| Crystal | Case | Theory | Remark | Result |
|---|---|---|---|---|
| CH2CH* → C2H2* + H* on Al/Sc-terminated Al3Sc(111) | - | harmonic transition-state theory on optB88-vdW//rev-vdW-DF2 | the same calculation in rev-vdW-DF2 missed its lab check on barriers | log10 of the rate constant of the forward reaction in s⁻¹ at 200 °C 9.1; log10 of the rate constant of the forward reaction in s⁻¹ at 300 °C 9.8; log10 of the rate constant of the forward reaction in s⁻¹ at 400 °C 10.3; log10 of the reverse rate coefficient in s⁻¹ per surface site at 300 °C, for unit coverages of the reacting species 6.2 |
| Mo(NH3)(PF3)* → Mo(PF3)* + NH3* on the Mo/N-terminated β-Mo2N(001) surface | - | harmonic transition-state theory on r²SCAN+rVV10//rev-vdW-DF2 | the same calculation in rev-vdW-DF2 missed its lab check on barriers | log10 of the rate constant of the forward reaction in s⁻¹ at 200 °C 7.6; log10 of the rate constant of the forward reaction in s⁻¹ at 300 °C 8.5; log10 of the rate constant of the forward reaction in s⁻¹ at 400 °C 9.1 |
| reaction Al(N(CH3)2)2* → Al(N(CH3)2)* + N(CH3)2* on Al-terminated Al3Ta(110) | - | harmonic transition-state theory on optB88-vdW//rev-vdW-DF2 | the same calculation in rev-vdW-DF2 missed its lab check on barriers | log10 of the rate constant of the forward reaction in s⁻¹ at 200 °C 2.7; log10 of the rate constant of the forward reaction in s⁻¹ at 300 °C 4.6; log10 of the rate constant of the forward reaction in s⁻¹ at 400 °C 5.9; log10 of the reverse rate coefficient in s⁻¹ per surface site at 300 °C, for unit coverages of the reacting species 9.2 |
| the reaction CH3C(CH2)NH2* → CH2C(CH2)NH2* + H* on Ni-terminated δ-Ni2Si(100) (axes b < a < c) | - | harmonic transition-state theory on r²SCAN+rVV10//rev-vdW-DF2 | the same calculation in rev-vdW-DF2 missed its lab check on barriers | log10 of the rate constant of the forward reaction in s⁻¹ at 200 °C 4.6; log10 of the rate constant of the forward reaction in s⁻¹ at 300 °C 6.2; log10 of the rate constant of the forward reaction in s⁻¹ at 400 °C 7.3; log10 of the reverse rate coefficient in s⁻¹ per surface site at 300 °C, for unit coverages of the reacting species 7.1; reactive sticking coefficient at 300 °C (log10) 0.0 |
| CCH2CHC* → CCHCHC* + H* on Rh(211) | - | harmonic transition-state theory on rev-vdW-DF2 | this method missed its lab check on barriers | log10 of the rate constant of the forward reaction in s⁻¹ at 200 °C 8.0; log10 of the rate constant of the forward reaction in s⁻¹ at 300 °C 8.9; log10 of the rate constant of the forward reaction in s⁻¹ at 400 °C 9.6; log10 of the reverse rate coefficient in s⁻¹ per surface site at 300 °C, for unit coverages of the reacting species 4.8 |
| the reaction cyclo[C(CH2CH2)CH(O)CHCHCHCH]* + O* → cyclo[C(CH2CH)CH(O)CHCHCHCH]* + OH* on Ru(10-11) | - | harmonic transition-state theory on rev-vdW-DF2 | this method missed its lab check on barriers | log10 of the forward rate constant in site⁻¹ s⁻¹ at 200 °C and unit coverages 0.7; log10 of the forward rate constant in site⁻¹ s⁻¹ at 300 °C and unit coverages 2.9; log10 of the forward rate constant in site⁻¹ s⁻¹ at 400 °C and unit coverages 4.4; log10 of the reverse rate coefficient in s⁻¹ per surface site at 300 °C, for unit coverages of the reacting species 4.5 |
| the reaction Hacac* → acac* + H* on Mo(321) | Hacac: acetylacetone (enol), acac: acetylacetonate | harmonic transition-state theory on r²SCAN+rVV10//rev-vdW-DF2 | the same calculation in rev-vdW-DF2 missed its lab check on barriers | log10 of the rate constant of the forward reaction in s⁻¹ at 200 °C 8.7; log10 of the rate constant of the forward reaction in s⁻¹ at 300 °C 9.4; log10 of the rate constant of the forward reaction in s⁻¹ at 400 °C 9.9; log10 of the reverse rate coefficient in s⁻¹ per surface site at 300 °C, for unit coverages of the reacting species -3.3; reactive sticking coefficient at 300 °C (log10) 0.0 |
| the reaction SiH3N(CH3)2* → SiH2N(CH3)2* + H* on Si-terminated hexagonal MoSi2(10-11) | - | harmonic transition-state theory on optB88-vdW//rev-vdW-DF2 | the same calculation in rev-vdW-DF2 missed its lab check on barriers | log10 of the rate constant of the forward reaction in s⁻¹ at 200 °C 4.9; log10 of the rate constant of the forward reaction in s⁻¹ at 300 °C 6.0; log10 of the rate constant of the forward reaction in s⁻¹ at 400 °C 6.7; reactive sticking coefficient at 300 °C (log10) -5.4 |
| NH3* + Br* -> NH2* + HBr* on N/Ti-terminated TiN (100) | - | harmonic transition-state theory on rev-vdW-DF2 | this method missed its lab check on barriers; freeing the products takes more than this barrier; a lower minimum lies just before the saddle; no saddle was found on the path; a reactant or product has no intact minimum | log10 of the forward rate constant in site⁻¹ s⁻¹ at 200 °C and unit coverages -6.8; log10 of the forward rate constant in site⁻¹ s⁻¹ at 300 °C and unit coverages -3.1; log10 of the forward rate constant in site⁻¹ s⁻¹ at 400 °C and unit coverages -0.5 |
| Al(CH3)2F* → Al(CH3)2* + F* on W(110) | - | harmonic transition-state theory on RPBE//rev-vdW-DF2 | a bond is so stretched that an adsorbate may be little more than its pieces | log10 of the rate constant of the forward reaction in s⁻¹ at 200 °C 8.8; log10 of the rate constant of the forward reaction in s⁻¹ at 300 °C 9.8; log10 of the rate constant of the forward reaction in s⁻¹ at 400 °C 10.4 |
| dissociation of adsorbed HCHO into adsorbed HCO and H on CH-precovered Ir(111) (3.9 CH per nm²) | slab area 1.03 × 10⁻¹⁴ cm² per cell | harmonic transition-state theory on optB88-vdW//rev-vdW-DF2 | the same calculation in rev-vdW-DF2 missed its lab check on clean surfaces' barriers; the saddle is mainly another motion than the bond's breaking | log10 of the rate constant of the forward reaction in s⁻¹ at 200 °C 11.3; log10 of the rate constant of the forward reaction in s⁻¹ at 300 °C 11.5; log10 of the rate constant of the forward reaction in s⁻¹ at 400 °C 11.7; log10 of the reverse rate coefficient in s⁻¹ per surface site at 300 °C, for unit coverages of the reacting species 5.6 |
| dissociation of adsorbed CN into adsorbed C and N atoms on the Al/Rh-terminated RhAl(110) surface | - | harmonic transition-state theory on optB88-vdW//rev-vdW-DF2 | the same calculation in rev-vdW-DF2 missed its lab check on barriers | log10 of the rate constant of the forward reaction in s⁻¹ at 200 °C -15.5; log10 of the rate constant of the forward reaction in s⁻¹ at 300 °C -10.7; log10 of the rate constant of the forward reaction in s⁻¹ at 400 °C -7.3; log10 of the reverse rate coefficient in s⁻¹ per surface site at 300 °C, for unit coverages of the reacting species 2.2 |
| CH3CCHC* → CH2CCHC* + H* on Ni/Si-terminated NiSi(111) | - | harmonic transition-state theory on rev-vdW-DF2 | this method missed its lab check on barriers | log10 of the rate constant of the forward reaction in s⁻¹ at 200 °C -0.2; log10 of the rate constant of the forward reaction in s⁻¹ at 300 °C 1.9; log10 of the rate constant of the forward reaction in s⁻¹ at 400 °C 3.4; log10 of the reverse rate coefficient in s⁻¹ per surface site at 300 °C, for unit coverages of the reacting species 3.2 |
| CH3NC(CH3)N_ads → CH3NC(CH2)N_ads + H_ads on aluminum-terminated RuAl(100) | - | harmonic transition-state theory on rev-vdW-DF2 | this method missed its lab check on barriers; the program warned about an electronic state | log10 of the rate constant of the forward reaction in s⁻¹ at 200 °C 0.1; log10 of the rate constant of the forward reaction in s⁻¹ at 300 °C 2.2; log10 of the rate constant of the forward reaction in s⁻¹ at 400 °C 3.6 |
| AlCl3* → AlCl2* + Cl* on Cu(111) | - | harmonic transition-state theory on optB88-vdW//rev-vdW-DF2 | the same calculation in rev-vdW-DF2 missed its lab check on barriers | log10 of the rate constant of the forward reaction in s⁻¹ at 200 °C 10.0; log10 of the rate constant of the forward reaction in s⁻¹ at 300 °C 10.5; log10 of the rate constant of the forward reaction in s⁻¹ at 400 °C 10.8; log10 of the reverse rate coefficient in s⁻¹ per surface site at 300 °C, for unit coverages of the reacting species 11.9; reactive sticking coefficient at 300 °C (log10) 0.0 |
| the reaction SiH2Cl2* → SiH2Cl* + Cl* on Si-terminated PtSi(011) (axes b < a < c) | - | harmonic transition-state theory on RPBE//rev-vdW-DF2 | the reactant is unbound in this method, so this means little | log10 of the rate constant of the forward reaction in s⁻¹ at 200 °C 5.4; log10 of the rate constant of the forward reaction in s⁻¹ at 300 °C 6.6; log10 of the rate constant of the forward reaction in s⁻¹ at 400 °C 7.4 |
| the reaction Ni(dmap)* → Ni* + dmap* on Si-terminated NiSi2(111) | dmap: 1-dimethylamino-2-propoxide | harmonic transition-state theory on r²SCAN+rVV10//rev-vdW-DF2 | the same calculation in rev-vdW-DF2 missed its lab check on barriers; no saddle was found on the path | log10 of the rate constant of the forward reaction in s⁻¹ at 200 °C 7.9; log10 of the rate constant of the forward reaction in s⁻¹ at 300 °C 9.1; log10 of the rate constant of the forward reaction in s⁻¹ at 400 °C 10.0; log10 of the reverse rate coefficient in s⁻¹ per surface site at 300 °C, for unit coverages of the reacting species 10.5 |
| reaction Ni(iPr-amd)2* → Ni(CH3CH(CH2)NC(CH3)NCH(CH3)CH3)(iPr-amd)* + H* on Al/Ni-terminated NiAl(110) precovered with 7.3 CH3 per nm² | 1.64 nm² cell, iPr-amd: N,N'-diisopropylacetamidinate | harmonic transition-state theory on rev-vdW-DF2 | this method missed its lab check on clean surfaces' barriers; may be too fast, as any rise to the separated fragments isn't counted | log10 of the rate constant of the forward reaction in s⁻¹ at 200 °C -5.6; log10 of the rate constant of the forward reaction in s⁻¹ at 300 °C -2.5; log10 of the rate constant of the forward reaction in s⁻¹ at 400 °C -0.3; log10 γ (reaction probability per gas-phase collision with the surface, no blocking by the layer, 300 °C) -12.8 |
| CH2NH2* dissociation to CH2* + NH2* on CoSi2(111)-Si | - | harmonic transition-state theory on optB88-vdW//rev-vdW-DF2 | the same calculation in rev-vdW-DF2 missed its lab check on barriers | log10 of the rate constant of the forward reaction in s⁻¹ at 200 °C 7.7; log10 of the rate constant of the forward reaction in s⁻¹ at 300 °C 8.8; log10 of the rate constant of the forward reaction in s⁻¹ at 400 °C 9.5; log10 of the reverse rate coefficient in s⁻¹ per surface site at 300 °C, for unit coverages of the reacting species 0.3 |
| C2H2* → CHC* + H* on Al/Ir-terminated IrAl(110) | - | harmonic transition-state theory on r²SCAN+rVV10//rev-vdW-DF2 | the same calculation in rev-vdW-DF2 missed its lab check on barriers | log10 of the rate constant of the forward reaction in s⁻¹ at 200 °C -2.9; log10 of the rate constant of the forward reaction in s⁻¹ at 300 °C 0.1; log10 of the rate constant of the forward reaction in s⁻¹ at 400 °C 2.2; log10 of the reverse rate coefficient in s⁻¹ per surface site at 300 °C, for unit coverages of the reacting species 2.3; reactive sticking coefficient at 300 °C (log10) 0.0 |
| H atom transfer from adsorbed CH3CH(CH3)NH to the Al-terminated θ-CuAl2(001) surface, leaving CH3CH(CH3)N* | - | harmonic transition-state theory on optB88-vdW//rev-vdW-DF2 | the same calculation in rev-vdW-DF2 missed its lab check on barriers | log10 of the rate constant of the forward reaction in s⁻¹ at 200 °C 2.5; log10 of the rate constant of the forward reaction in s⁻¹ at 300 °C 4.4; log10 of the rate constant of the forward reaction in s⁻¹ at 400 °C 5.7; log10 of the reverse rate coefficient in s⁻¹ per surface site at 300 °C, for unit coverages of the reacting species 0.3 |
| conversion of surface-bound TiCpCl3 and AlI2 into surface-bound TiCpCl2 and AlClI2 on aluminum-terminated Al3Ti(110) | - | harmonic transition-state theory on r²SCAN+rVV10//rev-vdW-DF2 | the same calculation in rev-vdW-DF2 missed its lab check on barriers; may include the slab's own magnetism; the program warned about an electronic state; the path may rise further; only an estimate, as no saddle converged | log10 of the forward rate constant in site⁻¹ s⁻¹ at 200 °C and unit coverages 10.7; log10 of the forward rate constant in site⁻¹ s⁻¹ at 300 °C and unit coverages 10.9; log10 of the forward rate constant in site⁻¹ s⁻¹ at 400 °C and unit coverages 11.1; log10 of the reverse rate coefficient in s⁻¹ per surface site at 300 °C, for unit coverages of the reacting species 3.4 |
| reaction chain-C6* → 2 CCC* on Si-terminated tetragonal WSi2(112) | chain-C6: a chain of bare carbon atoms | harmonic transition-state theory on RPBE//rev-vdW-DF2 | - | log10 of the rate constant of the forward reaction in s⁻¹ at 200 °C -12.4; log10 of the rate constant of the forward reaction in s⁻¹ at 300 °C -7.8; log10 of the rate constant of the forward reaction in s⁻¹ at 400 °C -4.6 |
| SiBrCl2* → SiCl2* + Br* on Si-terminated TiSi(210) (b < c < a) | - | harmonic transition-state theory on rev-vdW-DF2 | this method missed its lab check on barriers | log10 of the rate constant of the forward reaction in s⁻¹ at 200 °C 11.9; log10 of the rate constant of the forward reaction in s⁻¹ at 300 °C 12.0; log10 of the rate constant of the forward reaction in s⁻¹ at 400 °C 12.1; log10 of the reverse rate coefficient in s⁻¹ per surface site at 300 °C, for unit coverages of the reacting species 10.8 |
| C2(ads) → 2 C(ads) on Mo3Si(110) (Si termination) | - | harmonic transition-state theory on RPBE//rev-vdW-DF2 | - | log10 of the rate constant of the forward reaction in s⁻¹ at 200 °C -4.1; log10 of the rate constant of the forward reaction in s⁻¹ at 300 °C -1.1; log10 of the rate constant of the forward reaction in s⁻¹ at 400 °C 1.0; log10 of the reverse rate coefficient in s⁻¹ per surface site at 300 °C, for unit coverages of the reacting species 10.5 |
| reaction Ti(CH3)(a) → Ti(CH2)(a) + H(a) on Al-terminated γ-TiAl(110) | - | harmonic transition-state theory on rev-vdW-DF2 | this method missed its lab check on barriers; the barrier may be too low, as DFT didn't follow the whole path | log10 of the rate constant of the forward reaction in s⁻¹ at 200 °C 5.6; log10 of the rate constant of the forward reaction in s⁻¹ at 300 °C 6.8; log10 of the rate constant of the forward reaction in s⁻¹ at 400 °C 7.7; log10 of the reverse rate coefficient in s⁻¹ per surface site at 300 °C, for unit coverages of the reacting species 4.1 |
| the reaction Ti(CH3CH(CH3)O)(CH3C(CH3)O)* → Ti(CH3CH(CH3)O)* + CH3C(CH3)O* on Si-terminated C54-TiSi2(111) | - | harmonic transition-state theory on rev-vdW-DF2 | this method missed its lab check on barriers; the barrier may be too low, as DFT didn't follow the whole path | log10 of the rate constant of the forward reaction in s⁻¹ at 200 °C 4.4; log10 of the rate constant of the forward reaction in s⁻¹ at 300 °C 6.0; log10 of the rate constant of the forward reaction in s⁻¹ at 400 °C 7.1; log10 of the reverse rate coefficient in s⁻¹ per surface site at 300 °C, for unit coverages of the reacting species 8.1 |
| the reaction NiCp2* + O* → Ni(cyclo[CCHCHCHCH])(Cp)* + OH* on Ni(111) | - | harmonic transition-state theory on optB88-vdW//rev-vdW-DF2 | the same calculation in rev-vdW-DF2 missed its lab check on barriers | log10 of the forward rate constant in site⁻¹ s⁻¹ at 200 °C and unit coverages 1.9; log10 of the forward rate constant in site⁻¹ s⁻¹ at 300 °C and unit coverages 3.7; log10 of the forward rate constant in site⁻¹ s⁻¹ at 400 °C and unit coverages 5.1; log10 of the reverse rate coefficient in s⁻¹ per surface site at 300 °C, for unit coverages of the reacting species -9.7 |
| the reaction SiHBr* → SiH* + Br* on Si-terminated NbSi2(10-12) | - | harmonic transition-state theory on rev-vdW-DF2 | this method missed its lab check on barriers; an earlier saddle may be higher | log10 of the rate constant of the forward reaction in s⁻¹ at 200 °C 8.1; log10 of the rate constant of the forward reaction in s⁻¹ at 300 °C 8.9; log10 of the rate constant of the forward reaction in s⁻¹ at 400 °C 9.5; log10 of the reverse rate coefficient in s⁻¹ per surface site at 300 °C, for unit coverages of the reacting species 3.8 |
| reaction Ru(CH3NC(CH3)NCH2)* → Ru* + CH3NC(CH3)NCH2* on Ru/Si-terminated CsCl-type RuSi(110) | - | harmonic transition-state theory on RPBE//rev-vdW-DF2 | the saddle is mainly another motion than the bond's breaking | log10 of the rate constant of the forward reaction in s⁻¹ at 200 °C 0.3; log10 of the rate constant of the forward reaction in s⁻¹ at 300 °C 2.7; log10 of the rate constant of the forward reaction in s⁻¹ at 400 °C 4.4; log10 of the reverse rate coefficient in s⁻¹ per surface site at 300 °C, for unit coverages of the reacting species 6.0 |